r²SCAN+rVV10 run on methylated a-SiO2 (SiOCH model) with 2.8 Si-CH3 and 1.4 OH per nm², reaction O-H* + Ru(EtCp)2 → O-Ru(EtCp)* + EtCpH (Ru(EtCp)2 = bis(ethylcyclopentadienyl)ruthenium) at a full inhibitor layer of benzoic acid (bound by PhCOOH + OH* → C7H5O2* + H2O; 0.7 per nm²), A = 1.45 nm² per cell (remark: an unconfirmed saddle; one patch of a glass that a learned potential made; the slab may have a lower form) finished: TS bond length of the reacting H–C pair = 1.36 Å, TS bond length of the reacting Ru–O pair = 2.17 Å, TS bond length of the reacting O–H pair = 1.26 Å, shortest reacting Ru–C distance at the TS (of 5) = 2.16 Å, TS Ru–C distance (reacting, longest of 5) = 2.97 Å